DFT results

GeAsH (P3m1) | at 0 K, PBEsol | largest clamped Pockels coefficient r: 2.68 pm/V | largest clamped n³r: 31.8 pm/V | largest clamped n³r over the permittivity along the field: 6.06 pm/V
KIO₂F₂ (P4̄) | HSE06 hybrid DFT | calculated band gap: 5.79 eV
Sr2BiVO6 (Cmc21) | r2SCAN meta-GGA | electronic permittivity by r2SCAN: 3.64
SnHf₂C MAX phase (P6₃/mmc), wavelength: 800, thickness: 10 | PBEsol, for the best-conducting or the mean polarisation (remark: above a zero of ε1 at 1.56 eV that is too damped to count) | energy of the lowest plasmon for the best-conducting or the mean polarisation: 18.32 eV